With RPBE//rev-vdW-DF2, we obtain for the reaction acac* → CH3CCHC(CH3)O* + O* on Mo(110) (acac: acetylacetonate) (remark: not checked against measurements) a ΔE$_{rxn}$ (species adsorbed separately) of -1.67 eV.

Calculations on the exchange reaction GeH$_4$(g) + Zn(C$_2$H$_5$)$_2$(g) → GeH$_3$CH$_2$CH$_3$(g) + ZnH(C$_2$H$_5$)(g) with transition-state theory with Eckart tunneling on r²SCAN-D4//ωB97X-D3(BJ) (remark: not checked against measurements) yield a log10(k$_∞$/cm³ molecule⁻¹ s⁻¹) at 100 °C of -33.4, a log10(k$_∞$/cm³ molecule⁻¹ s⁻¹) at 200 °C of -29.3, a log10(k$_∞$/cm³ molecule⁻¹ s⁻¹) at 300 °C of -26.5 and a log10(k$_∞$/cm³ molecule⁻¹ s⁻¹) at 400 °C of -24.6.

Calculations on aqueous-phase [Ce(HO$_2$)$_2$(H$_2$O)$_5$]+ (distorted tricapped trigonal prismatic, doublet, ligand bound by 2 O and 2 OH, protonated at coordinated O ×2; ligand, in any protonation state: peroxide) with B3LYP-D4/C-PCM with no outer waters yield a highest harmonic frequency of 3843 cm⁻¹.

With LAK on r²SCAN geometries, we obtain for an O atom (bonded to 1 In and 2 Ga at 1.79 to 2.15 Å) in amorphous In-Ga-O with In:Ga = 1:5 (pristine structure from quench run 1) (remark: such values missed their lab check; a learned potential made the glass) a ¹⁷O quadrupolar coupling constant C_Q of 4.96 MHz.

Calculations on Zn diffusing by the vacancy mechanism in NiSi (nickel monosilicide) (Pnma, No. 62) (Si sublattice, paired with V_Si, lattice parameters b < a < c) with PBEsol on r²SCAN geometries (remark: not checked against measurements; activation energies built on it missed their lab check) yield a diffusion barrier along [010] of 1.32 eV, an upper bound on the 3D migration barrier of 1.65 eV and a peak energy of the highest impurity–vacancy exchange step, measured from the most strongly bound impurity–vacancy pair of 0.56 eV.

With transition-state theory on PBE0-D3(BJ), we obtain for the gas-phase reaction Ti(OiPr)4 + H2 → TiH(OiPr)3 + iPrOH (remark: not checked against measurements; the saddle lies below the separated products) a log10 of the reaction frequency per molecule (s⁻¹) in 100 Pa of co-reactant at 200 °C of -10.9, a log10 of the reaction frequency per molecule (s⁻¹) in 100 Pa of co-reactant at 300 °C of -8.3 and a log10 of the reaction frequency per molecule (s⁻¹) in 100 Pa of co-reactant at 400 °C of -6.4.

With RPBE//r²SCAN+rVV10, we obtain for the removal of one surface atom as H2O(g) on initially bare MgO(100), after adsorbing 11.4 HBr per nm² (1.41 nm² cell) (remark: not checked against measurements; a rebuilt layer, which a real surface needn't reach; an upper bound) a lowest removal energy found among the sites, with any ligands supplied by the surface of 0.55 eV.

With optB88-vdW//rev-vdW-DF2, we obtain for the reaction Ti(N(CH3)2)3Cp(NH)* → Ti(N(CH3)2)2Cp(NH)* + N(CH3)2* on N/Ti-terminated TiN(100) (remark: the same calculation in rev-vdW-DF2 missed its lab check) a transition-state energy relative to the adsorbed reactant of 0.02 eV.

Calculations on the ligand transfer O* + Hacac → O-H* + acac*, which hands acac to a top In atom (originally bonded to 5 O) on bare bixbyite In2O3(111) (1.78 nm² cell) with transition-state theory on HSE06-D3(BJ)//r²SCAN+rVV10 (remark: not checked against measurements) yield a log10 of the rate constant (s⁻¹) from the adsorbed state at 150 °C of 11.1, a log10 of the rate constant (s⁻¹) from the adsorbed state at 250 °C of 11.5 and a log10 of the rate constant (s⁻¹) from the adsorbed state at 350 °C of 11.7.

Calculations on the band of the symmetric C-H stretch of CH3 bonded to C (one mode per cell) at the reacting site after the step EtSH → SEt* + H* (EtSH dissociates at a bond to H) on clean Cu(111) surface (lateral cell size 0.9 nm²) with rev-vdW-DF2 (remark: such values missed their lab check in r2SCAN+rVV10; the product may have lower forms) yield a harmonic frequency ω of 2913 cm⁻¹.

With ωB97M-V/SMD//B3LYP-D4 with no outer waters, we obtain for aqueous-phase [Hf(OH)$_3$(H$_2$O)$_4$]+ (pentagonal-bipyramidal environment, total spin 0) an ε$_{HOMO}$ of -10.755 eV, an E$_{LUMO}$ (possibly a diffuse state) of 0.475 eV, an implicit solvation energy of -413.0 kJ/mol and a dipole moment about the center of mass of 12.13 D.

Calculations on the reaction 1/2 [RuCl2(CO)3]2(g) + H2(g) → Ru(s) + 3 CO(g) + 2 HCl(g) with rev-vdW-DF2 (remark: this method missed its lab check, putting depositions too far uphill) yield a reaction energy from total electronic energies of 3.17 eV, a ΔG$_{rxn}$ (200 °C, each gas at 1 bar) of 0.48 eV, a ΔG$_{rxn}$ (300 °C, each gas at 1 bar) of -0.04 eV and a ΔG$_{rxn}$ (400 °C, each gas at 1 bar) of -0.54 eV.

With B2GP-PLYP-D3(BJ)//ωB97X-D3(BJ), we obtain for the gas-phase dissociative electron attachment e⁻ + ScCl2(NEtMe) → ScCl(NEtMe)⁻ (rearranged) + Cl (remark: not checked against measurements) a 0 K thermochemical limit for the reaction of 4.52 eV.

With r2SCAN, we obtain for an O atom (bonded to 4 In; 3.28 Å from the defect) at interstitial H (charge +1; as a hydroxyl; nearest metals In at 2.6 Å, Zn at 2.6 Å, In at 2.7 Å, In at 3.1 Å and In at 3.2 Å) in amorphous In-Zn-O with In:Zn = 2:1 (remark: such values missed their lab check; a learned potential made the glass; includes a lasting rearrangement of the glass) a ¹⁷O quadrupolar coupling constant C_Q of -3.05 MHz and an electric field gradient asymmetry parameter of 0.66.

With r²SCAN+rVV10, we obtain for the etch step H2O2(g) → H2O (near the surface, with no covalent bond to it) + O (on a further Si and a further H), with the surface's Si-H parted (the first reaction of H2O2 near the Si-H end group's bond of (*Si)3SiH) on Si(111) whose top-layer Si atoms each carry one H (lateral cell area of 1.15 nm²) (remark: this method missed its lab check on barriers; another bond may react more easily) an activation energy from the adsorbed state of 0.89 eV, an E$_{TS}$ relative to the separated reactants of 0.71 eV, a barrier height for the reverse reaction of 5.21 eV and an overall activation barrier (maximum energy increase from any state to a subsequent one) of 0.89 eV.

With rev-vdW-DF2, we obtain for Al(CH3)2Cp adsorbed on Al/Co-terminated CoAl(110) (remark: some starts fell apart, so it may be short-lived) a shortest Al–Co bond length between adsorbate and surface of 2.29 Å, a nearest-neighbour distance from adsorbate Al to surface Al of 2.79 Å, a shortest C–Co bond length between adsorbate and surface of 2.04 Å, a shortest C–Al bond length between adsorbate and surface of 2.34 Å, a shortest H–Co bond length between adsorbate and surface of 1.64 Å and a longest Al-C bond length in the adsorbate of 2.26 Å.